First-principles data

[GGA-PBEsol] single Ni atom adsorbed on the Ti(0001) surface at a biaxial tensile strain of 3% (remark: not checked against measurements; the adatom is metastable, as it's lower once it enters or rearranges the surface): hopping diffusion barrier E_hop along the lowest-barrier direction = 0.199 eV
[GGA-PBEsol] single Pt adatom on Pt(111) with the in-plane lattice expanded by 1.5% in both directions (remark: not checked against measurements): hopping diffusion barrier E_hop along the lowest-barrier direction = 0.359 eV
[RPBE] B monomer on W(110) (remark: the same calculation in r2SCAN+rVV10 missed its lab check on barriers): hopping diffusion barrier E_hop along the lowest-barrier direction = 1.122 eV
[r2SCAN+rVV10] a single Ga adatom on bare anatase TiO2(101) (remark: this method missed its lab check on barriers): hopping diffusion barrier E_hop along the lowest-barrier direction = 0.367 eV